Calculated properties

calcium chromium boride CaCr₂B₆ (Immm, orthorhombic), neutral point defect Ca(Cr), 27-site supercell, all Δμ = 0 relative to the elemental phases
functional: SevenNet-0 (machine-learned potential)
ΔE_f: 3.67 eV

intermetallic Hf₂NbAl (Cmcm, orthorhombic), neutral point defect Hᵢ, 32-site supercell, all Δμ = 0 relative to the elemental phases
functional: PET-MAD-S 1.6 (machine-learned potential)
ΔE_f: -0.15 eV

IrCo6Pt (P-6m2), neutral N interstitial, 24-atom cell, from the pure elements
functional: HSE
remark: doubtful: it includes the strain energy of another functional's geometry
ΔE_f: 0.16 eV

Ta₃B₂As (P6₃/mmc, hexagonal), neutral point defect B(As), 36-site supercell, all Δμ = 0 relative to the elemental phases
functional: r²SCAN
ΔE_f: 1.73 eV